{"formula": "C28H16Br4N4", "sg": "P-1, #2", "xc": "r2SCAN+SOC", "r²SCAN energy gap with spin-orbit interaction [eV]": 2.01}
{"formula": "YAgHg2F8", "sg": "I422, #97", "xc": "r2SCAN+SOC", "r²SCAN energy gap with spin-orbit interaction [eV]": 0.90}